First-principles data

r²SCAN+rVV10 run on Te2O5(100) covered by Hf2N2S(0001), lattice match 3 finished: interface separation energy = 0.986 J m⁻², minimum interfacial distance = 1.94 Å, dipole-induced potential shift at the interface = -2.20 eV
r²SCAN+rVV10 run on I41/amd Mg2NF(101) on I-42d AgInS2(110) finished: interface separation energy = 1.23 J m⁻², minimum interfacial distance = 2.20 Å, dipole-induced potential shift at the interface = -2.40 eV